Calculated properties

Formula & Symmetry & Case & Theory & Volume per atom [Å3/atom] \\
\hline
Sc3PtCu2Al3 & No. 189 & - & DFT-PBEsol & 16.7 \\
PbSb2O6-type NiSb2O6 & - & under 4.5 GPa pressure & DFT-r2SCAN & 11.0 \\
Sn2TiS2Se4 & No. 156 & - & HSE06+D3 & 24.2 \\
Co3Au3Sn2 & No. 6 & +1% strain applied along the [010] axis & DFT-PBEsol & 15.6 \\